DFT results

Formula & System & Theory & Remark & Result \\
\hline
bare cubic TaN(100), distorted & Zr atom (bonded to 4 Cl, and to N and 2 Ta of the surface) of intact adsorbed ZrCl4, coverage 0.65 per nm² & RPBE ΔSCF on r2SCAN+rVV10 geometries & not checked against measurements; the thin slab distorts; the surface is metastable, as it has a lower form; the slab is probably too thin, so it may be 0.4 eV off; less sure for a transition metal in a compound & shift in Zr 3d5/2 core ionisation energy (binding energy plus adsorbate-free surface work function) relative to zirconium attached to 4 Cl in ZrCl4 gas -5.93 eV \\
hydroxylated monoclinic ZrO2(-111), with 4.5 bridging OH per nm² & Zr atom (in C4H11N2Zr; bonded to 2 N and C, and to 2 O of the surface) of the adsorbed product of the step O-Zr(NMe2)3* → O-Zr(NMe2)(NMeCH2)* + HNMe2 (earlier: Zr(NMe2)4 binds at O-H and loses NMe2 as HNMe2), coverage 0.75 per nm² & PBEsol ΔSCF on r2SCAN+rVV10 geometries & not checked against measurements; the product may have lower forms; less sure for a transition metal in a compound & Zr 3d5/2 core-level shift vs. Zr bonded to 4 N in gas-phase Zr(NMe2)4 -0.16 eV \\